{"compound": "monoclinic W2MoS5Se", "space_group": "Cm", "method": "DFT-PBE", "remark": "doubtful: it includes the strain energy of another functional's geometry", "ΔH_f [eV atom⁻¹]": -0.85}
{"compound": "trigonal NbZrC", "space_group": "P3m1", "method": "SevenNet-l3i5 (machine-learned potential)", "ΔH_f [eV atom⁻¹]": -0.58}
{"compound": "trigonal Ti2NbN3", "space_group": "P-3m1", "method": "PET-MAD-S 1.6 (machine-learned potential)", "ΔH_f [eV atom⁻¹]": -1.71}
{"compound": "cubic Ta2MoHg", "space_group": "Fm-3m", "method": "DFT (r2SCAN)", "ΔH_f [eV atom⁻¹]": 0.30}
{"compound": "tetragonal Sr2ZrRuO6", "space_group": "P4/mmm", "system": "started as P4/mmm", "method": "DFT-PBE", "ΔH_f [eV atom⁻¹]": -2.48}
{"compound": "triclinic Ag5CrNi4O10", "space_group": "P-1", "method": "PBE+U", "ΔH_f [eV atom⁻¹]": -0.90}
{"compound": "ZnSiN2", "space_group": "P-6m2", "method": "PBE+D3(BJ)", "ΔH_f [eV atom⁻¹]": 0.39}
{"compound": "monoclinic Ta4Co7Ni", "space_group": "C2/m", "method": "DFT-PBEsol", "ΔH_f [eV atom⁻¹]": -0.26}
{"compound": "hexagonal Mg2Ni", "space_group": "P6222", "method": "DFT (LDA)", "remark": "doubtful: it includes the strain energy of another functional's geometry", "ΔH_f [eV atom⁻¹]": -0.15, "measured": "formation enthalpy -51.9 kJ/mol"}
{"compound": "trigonal Cd2Zn2S3Se", "space_group": "P3m1", "method": "DFT-PBEsol", "ΔH_f [eV atom⁻¹]": -0.66}
{"compound": "Os2N3F3", "space_group": "C2", "method": "DFT-PBEsol", "remark": "doubtful", "ΔH_f [eV atom⁻¹]": -0.45}
{"compound": "Sn2GeSiO8", "space_group": "C2/m", "method": "SevenNet-l3i5 (machine-learned potential)", "ΔH_f [eV atom⁻¹]": -1.79}
{"compound": "tetragonal Nb2SiN", "space_group": "P4/mmm", "method": "DFT-PBE", "ΔH_f [eV atom⁻¹]": -0.15}
{"compound": "orthorhombic InGaAlP3", "space_group": "Imm2", "method": "PET-OMAD-S (machine-learned potential)", "ΔH_f [eV atom⁻¹]": -0.38}
{"compound": "hexagonal Y2ScAlO6", "space_group": "P-6m2", "method": "DFT-PBEsol", "ΔH_f [eV atom⁻¹]": -3.50}
{"compound": "3C-barium ruthenium trioxide", "method": "DFT (LDA)", "remark": "doubtful: it includes the strain energy of another functional's geometry", "ΔH_f [eV atom⁻¹]": -2.35}